Calculated properties

At the HSE12 level, the (010) surface of InGa4As4Sb (space group Imm2) (8.3 Å film) shows a calculated direct band gap of 1.615 eV.
According to DFT-PBEsol, the (100) surface of CoNiInSb (space group P21) (14.6 Å film) has an electronic DOS in a window of about ±0.2 eV centered on the Fermi energy of 0.687 states/eV per atom.
At the OFR2 level, the (101) surface of RhPd5 (space group P4/mmm) (10.6 Å film) (remark: doubtful: it includes the strain energy of another functional's geometry) shows a surface energy of 1.98 J/m².
According to HISS, a (110) film of Ti2CO (about 8 Å thick, with V for the outermost Ti) has a calculated electronic band gap of 0.00 eV.